LDA run on TePCl [P3m1] finished: calculated band gap = 0.9 eV